{"compound": "a-In–Ga–Zn–O with cation ratio In:Ga:Zn = 3:1:1", "system": "In atom (bonded to 5 O; 3.63 Å from the defect) at an O vacancy holding two H (charge +2; as one H on metal and a hydroxyl; the missing O was bonded to 2 In and 2 Zn; nearest metals In at 2.0 Å, Zn at 2.2 Å, In at 2.4 Å, Zn at 2.7 Å and Zn at 3.1 Å)", "method": "DFT-r2SCAN", "remark": "such values missed their lab check, which had only other elements; a learned potential made the glass", "¹¹⁵In C_Q [MHz]": -160, "electric field gradient asymmetry parameter": 0.61}
{"compound": "amorphous form of InGaZnO4", "system": "In atom (bonded to 5 O; to 6 O without the defect; 2.49 Å from the defect) at an O vacancy holding two H (charge 0; as two H on metals; the missing O was bonded to 1 In, 1 Ga and 1 Zn; nearest metals Ga at 1.9 Å, Zn at 2.3 Å, In at 2.5 Å, Ga at 2.8 Å and Ga at 3.1 Å)", "method": "DFT-r2SCAN", "remark": "such values missed their lab check, which had only other elements; a learned potential made the glass; includes a lasting rearrangement of the glass", "¹¹⁵In C_Q [MHz]": 253, "electric field gradient asymmetry parameter": 0.42}
{"compound": "a-In–Ga–Zn–O with cation ratio In:Ga:Zn = 5:1:3", "system": "In atom (neighbours O at 2.07, 2.18, 2.19, 2.29 and 2.47 Å; H at 1.83 Å; nearest metal Zn at 2.86 Å; 1.83 Å from the defect) at interstitial H (charge -1; as H on metal; nearest metals In at 1.8 Å, Zn at 1.9 Å, In at 2.3 Å, Ga at 2.5 Å and Zn at 3.4 Å)", "method": "HSE06 on r²SCAN geometries", "remark": "such values missed their lab check, which had only other elements; a learned potential made the glass; usually not the lowest form at this charge", "¹¹⁵In C_Q [MHz]": -304, "electric field gradient asymmetry parameter": 0.02}
{"compound": "amorphous In-Ga-O with In:Ga = 2:1", "system": "In atom (bonded to 6 O at 2.14 to 2.55 Å), defect-free, quenched sample 1", "method": "DFT-r2SCAN", "remark": "such values missed their lab check, which had only other elements; a learned potential made the glass", "¹¹⁵In C_Q [MHz]": -154, "electric field gradient asymmetry parameter": 0.79}
{"compound": "a-In–Ga–Zn–O with cation ratio In:Ga:Zn = 10:1:1", "system": "In atom (neighbours O at 2.03, 2.10, 2.19 and 2.31 Å; H at 1.85 Å; nearest metal Ga at 3.16 Å; 1.85 Å from the defect) at an O vacancy holding one H (charge +1; as H on metal; the missing O was bonded to 4 In; nearest metals In at 2.0 Å, In at 2.3 Å, In at 2.6 Å, In at 2.7 Å and Ga at 3.4 Å)", "method": "LAK on r²SCAN geometries", "remark": "such values missed their lab check, which had only other elements; a learned potential made the glass", "¹¹⁵In C_Q [MHz]": -269, "electric field gradient asymmetry parameter": 0.39}
{"compound": "amorphous In-Ga-Zn oxide (In:Ga:Zn = 2:1:2)", "system": "In atom (bonded to 6 O; 3.20 Å from the defect) at an O vacancy holding one H (charge +1; as H on metal; the missing O was bonded to 2 Ga and 1 Zn; nearest metals Ga at 1.8 Å, Zn at 2.1 Å, Ga at 2.3 Å, Zn at 2.9 Å and In at 3.2 Å)", "method": "DFT-r2SCAN", "remark": "such values missed their lab check, which had only other elements; a learned potential made the glass", "¹¹⁵In C_Q [MHz]": -267, "electric field gradient asymmetry parameter": 0.31}
{"compound": "amorphous In-Zn oxide (In:Zn = 5:1)", "system": "In atom (bonded to 6 O; 2.54 Å from the defect) (the higher in coupling of 2 such) at interstitial H (charge +1; as a hydroxyl; nearest metals Zn at 2.2 Å, In at 2.5 Å, In at 2.5 Å, Zn at 2.7 Å and In at 2.8 Å)", "method": "DFT-r2SCAN", "remark": "such values missed their lab check, which had only other elements; a learned potential made the glass", "¹¹⁵In C_Q [MHz]": 166, "electric field gradient asymmetry parameter": 0.75}
{"compound": "a-In–Ga–Zn–O with cation ratio In:Ga:Zn = 2:1:1", "system": "In atom (bonded to 5 O; 2.15 Å from the defect) at an O vacancy (charge +2; the missing O was bonded to 2 In, 1 Ga and 1 Zn; nearest metals In at 2.1 Å, Zn at 2.4 Å, Ga at 2.4 Å, In at 2.7 Å and In at 3.5 Å)", "method": "HSE06 on r²SCAN geometries", "remark": "such values missed their lab check, which had only other elements; a learned potential made the glass; the structure isn't a minimum in HSE06", "¹¹⁵In C_Q [MHz]": 142}
{"compound": "a-In–Ga–Zn–O with cation ratio In:Ga:Zn = 2:2:1", "system": "In atom (bonded to 5 O at 2.11 to 2.30 Å), defect-free, quenched sample 8", "method": "LAK on r²SCAN geometries", "remark": "such values missed their lab check, which had only other elements; a learned potential made the glass", "¹¹⁵In C_Q [MHz]": 260}
{"compound": "amorphous In-Zn-O with In:Zn = 1:1", "system": "In atom (neighbours O at 2.12, 2.13, 2.15, 2.20 and 2.23 Å; nearest metal Zn at 3.11 Å; 3.04 Å from the defect) at interstitial H (charge +1; as a hydroxyl; nearest metals In at 2.6 Å, Zn at 2.6 Å, In at 2.7 Å, In at 2.9 Å and In at 3.0 Å)", "method": "DFT-r2SCAN", "remark": "such values missed their lab check, which had only other elements; a learned potential made the glass; includes a lasting rearrangement of the glass", "¹¹⁵In C_Q [MHz]": 323, "electric field gradient asymmetry parameter": 0.20}
{"compound": "amorphous form of In2O3", "system": "In atom (bonded to 4 O; to 5 O without the defect; 2.39 Å from the defect) at an O vacancy holding one H (charge +1; as H on metal; the missing O was bonded to 3 In; nearest metals In at 1.9 Å, In at 2.3 Å, In at 2.4 Å, In at 3.4 Å and In at 4.0 Å)", "method": "HSE06 on r²SCAN geometries", "remark": "such values missed their lab check, which had only other elements; a learned potential made the glass", "¹¹⁵In C_Q [MHz]": 260}
{"compound": "amorphous In-Ga oxide (In:Ga = 3:1)", "system": "In atom (bonded to 6 O at 2.07 to 2.54 Å), defect-free, quenched sample 1", "method": "DFT-r2SCAN", "remark": "such values missed their lab check, which had only other elements; a learned potential made the glass; the sign means little, as η is near 1", "¹¹⁵In C_Q [MHz]": -204, "electric field gradient asymmetry parameter": 0.91}
{"compound": "a-In–Ga–Zn–O with cation ratio In:Ga:Zn = 4:1:1", "system": "In atom (bonded to 6 O at 2.11 to 2.49 Å), defect-free, quenched sample 2", "method": "r²SCAN with semicore states", "remark": "such values missed their lab check, which had only other elements; a learned potential made the glass; the sign means little, as η is near 1", "¹¹⁵In C_Q [MHz]": 174}
{"compound": "a-In–Ga–Zn–O with cation ratio In:Ga:Zn = 3:1:2", "system": "In atom (bonded to 5 O at 2.01 to 2.26 Å), defect-free, quenched sample 4", "method": "r²SCAN with semicore states", "remark": "such values missed their lab check, which had only other elements; a learned potential made the glass", "¹¹⁵In C_Q [MHz]": -409}
{"compound": "a-In–Ga–Zn–O with cation ratio In:Ga:Zn = 4:2:3", "system": "In atom (bonded to 5 O at 2.07 to 2.25 Å), defect-free, quenched sample 4", "method": "r²SCAN with semicore states", "remark": "such values missed their lab check, which had only other elements; a learned potential made the glass; the sign means little, as η is near 1", "¹¹⁵In C_Q [MHz]": 125}
{"compound": "a-In–Ga–Zn–O with cation ratio In:Ga:Zn = 1:3:6", "system": "In atom (bonded to 6 O at 2.08 to 2.28 Å), defect-free, quenched sample 2", "method": "HSE06 on r²SCAN geometries", "remark": "such values missed their lab check, which had only other elements; a learned potential made the glass", "¹¹⁵In C_Q [MHz]": 121}
{"compound": "a-In–Ga–Zn–O with cation ratio In:Ga:Zn = 1:3:2", "system": "In atom (bonded to 5 O at 2.08 to 2.20 Å), defect-free, quenched sample 7", "method": "LAK on r²SCAN geometries", "remark": "such values missed their lab check, which had only other elements; a learned potential made the glass", "¹¹⁵In C_Q [MHz]": 208}
{"compound": "a-In–Ga–Zn–O with cation ratio In:Ga:Zn = 1:2:1", "system": "In atom (bonded to 6 O at 2.06 to 2.50 Å), defect-free, quenched sample 4", "method": "DFT-r2SCAN", "remark": "such values missed their lab check, which had only other elements; a learned potential made the glass", "¹¹⁵In C_Q [MHz]": 227, "electric field gradient asymmetry parameter": 0.85}